Calculated properties

* TaMo3Ni2 in Fmm2: PBEsol computed VBM–CBM gap 0.00 eV
* AuIn5S4Se4 in P-42m: HSE06 computed Eg (direct) 1.090 eV